Calculated properties

- interstitial O₂ molecule in amorphous In-Ga-Zn oxide (In:Ga:Zn = 10:1:1), mean over sites beside voids: HISS (remark: a learned potential made the glass; not checked against measurements, and a related check on crystals missed) Ec − ε(-2/0) 0.87 eV, Ec − ε(-1/0) 0.96 eV, Ec − ε(-2/-1) 0.86 eV
- quartz (SiO₂) (P3₂21, No. 154), Fe substituting for Si, charge -1, spin 5/2, about C2 symmetry, nucleus: Si with 4 O at 1.58 to 1.63 Å, 3.15 Å from the atom with the most spin, mean of 2 alike: PBEsol on HSE06 geometries local spin population from Voronoi analysis 0.020 electrons
- Zr on Se's site in free-standing monolayer 1T-ZrSe2: rev-vdW-DF2 (remark: depends on the cell's size; the same atoms are lower as another defect; not checked against measurements) formation energy when neutral (from hcp Zr and solid Se) 3.25 eV, energy of formation when neutral, zirconium-rich environment 1.30 eV, energy of formation when neutral, selenium-rich environment 7.14 eV
- bimolecular oxidative-addition reaction between IrH(CO)₃(g) and HCl(g) producing IrH₂Cl(CO)₃(g): transition-state theory with Eckart tunneling on CCSD(T)//ωB97X-D3(BJ) (remark: the same calculation in ωB97M-V missed its lab check on rates; may be far slower at low pressure; its basis overbinds saddles with such heavy atoms, so the barrier is probably too low) log₁₀ of the second-order rate constant (cm³ molecule⁻¹ s⁻¹) in the infinite-pressure limit at 100 °C -19.1, log₁₀ of the second-order rate constant (cm³ molecule⁻¹ s⁻¹) in the infinite-pressure limit at 200 °C -17.9, log₁₀ of the second-order rate constant (cm³ molecule⁻¹ s⁻¹) in the infinite-pressure limit at 300 °C -17.0, log₁₀ of the second-order rate constant (cm³ molecule⁻¹ s⁻¹) in the infinite-pressure limit at 400 °C -16.4
- PH₃ adsorbed on a β-Si₃N₄(0001) surface terminated with 6.0 OH nm⁻² and 6.0 NH nm⁻², coverage 0.67 per nm², intact: HSE06-D3//r2SCAN+rVV10 (remark: not checked against measurements; the surface is metastable, as it has a lower form) adsorption energy (negative if bound) -0.38 eV
- CH₃CHO_ads → CH₃CO_ads + H_ads on silicon-terminated CoSi₂(111): RPBE//rev-vdW-DF2 activation energy from the adsorbed reactant 0.66 eV, transition-state level on the energy profile, with the gas-phase reactant as zero 0.48 eV
- free-standing hexagonal BN monolayer with one B atom replaced by Cd: r2SCAN+rVV10 + spin-orbit coupling (remark: the conduction band edge is a weakly bound state; such values missed their lab check) Ec − ε(0/+1) 5.43 eV, Ec − ε(-1/0) 3.31 eV
- otherwise H-saturated Si(001)(2×1), reaction SiH2Cl2(g) → SiHCl2* + H* (dissociative adsorption) at neighbouring atoms of two dimers in one row (bare Si and bare Si), 2.36 nm² cell: r2SCAN+rVV10 ZPE correction to the activation barrier, relative to the adsorbed state -0.05 eV, change in the transition-state energy on including ZPE, versus separated reactants -0.04 eV, zero-point vibrational contribution to ΔE_ads in the pre-reaction state 0.00 eV, difference in zero-point energy between the product and the separated reactants (product minus reactants) 0.02 eV
- vacant Ru site in amorphous Ru₅₀Ta₅₀, mean over sites: RPBE on r2SCAN geometries (remark: not checked against measurements; a learned potential made the glass; only 2 sites gave a value; sites were chosen for an easy hop of the host's atom) ΔE‡ for a neighboring Ru atom hopping into the vacancy 0.62 eV
- fluorinated wurtzite ZnO(101̄0) with 11.9 F/nm², ligand transfer F* + SiHCl(CH3)2 → Cl* + SiHF(CH3)2, which hands Cl to a top Zn atom (originally bonded to 4 F and 1 O), 1.34 nm² cell: transition-state theory on RPBE//r2SCAN+rVV10 (remark: r2SCAN+rVV10 missed its lab check on barriers; a lower path may exist; the surface is metastable, as it has a lower form) log10 r (r in s⁻¹ per free site) from the gas phase at 1 Torr, 150 °C -13.2, log10 r (r in s⁻¹ per free site) from the gas phase at 1 Torr, 250 °C -10.5, log10 r (r in s⁻¹ per free site) from the gas phase at 1 Torr, 350 °C -8.7
- Ni2Si (Pnma), (102) surface, outer planes as cut: Si/Si/Si/Si at depths of 0.0/0.1/0.2/0.3 Å, axes: 5.0 × 3.7 × 7.0 Å: rev-vdW-DF2 (remark: not checked against measurements) surface energy σ (at mid-range chemical potentials) 2.32 J m⁻², surface energy σ (Si-poor limit) 2.62 J m⁻², surface energy σ (Si-rich limit) 2.02 J m⁻²
- the gas-phase insertion MoO2Br2 + SiH2 → MoO2(SiH2Br)Br: transition-state theory with Eckart tunneling on PBE0-D3(BJ)//ωB97X-D3(BJ) (remark: the same calculation in ωB97M-V missed its lab check on rates; in ωB97M-V at 300 °C it's limited by collisions, so only an upper bound; overstated, as the saddle lies below the reactants; may be far slower at low pressure) log₁₀ of the second-order rate constant (cm³ molecule⁻¹ s⁻¹) in the infinite-pressure limit at 100 °C -9.4, log₁₀ of the second-order rate constant (cm³ molecule⁻¹ s⁻¹) in the infinite-pressure limit at 200 °C -9.3, log₁₀ of the second-order rate constant (cm³ molecule⁻¹ s⁻¹) in the infinite-pressure limit at 300 °C -9.3, log₁₀ of the second-order rate constant (cm³ molecule⁻¹ s⁻¹) in the infinite-pressure limit at 400 °C -9.2
- shorted BaTiO₃-based FeCAP (P4mm phase, (001) orientation) with Pt(001) electrodes, 21 cation planes thick, ending in BaO, fcc Pt strained to fit the film, abrupt single-domain model: LDA on r2SCAN+rVV10 geometries (remark: the same calculation in HSE06 missed its lab check) electron barrier Φe at the interface with negative bound polarization charge 0.43 eV, electron Schottky barrier height with polarization pointing toward the interface 0.79 eV, Schottky barrier for holes ΦBp (P away from the contact) 1.35 eV, hole Schottky barrier height with polarization pointing toward the interface 0.99 eV
- the gas-phase dissociative ionization e⁻ + TiOI → TiO + I⁺ + 2 e⁻: ωB97M-V//ωB97X-D3(BJ) (remark: not checked against measurements; includes a large, rough spin-orbit shift) thermochemical threshold at 0 K 13.62 eV
- non-crystalline In-Zn oxide of metal composition In:Zn = 1:5, O atom (neighbours Zn at 1.98 Å (which has 4 O), Zn at 2.02 Å (4 O), In at 2.18 Å (6 O), In at 2.23 Å (6 O); 3.78 Å from the defect) at an O vacancy holding one H (charge +1; as H on metal; the missing O was bonded to 4 Zn; nearest metals Zn at 1.9 Å, Zn at 2.0 Å, Zn at 2.0 Å, Zn at 2.8 Å and Zn at 3.1 Å): r²SCAN (remark: such values missed their lab check; a learned potential made the glass) ¹⁷O quadrupole coupling C_Q (eQV_zz/h) -3.08 MHz, EFG asymmetry parameter η 0.29
- Zn in place of one Al atom 5.5 Å below the Al-terminated γ-TiAl(110) surface, indices of the four-atom cell: BEEF-vdW on rescaled rev-vdW-DF2 geometries (remark: the same calculation in rev-vdW-DF2 missed its lab check on pure metals) substitution energy of Zn for Al relative to bulk Zn and bulk Al 0.47 eV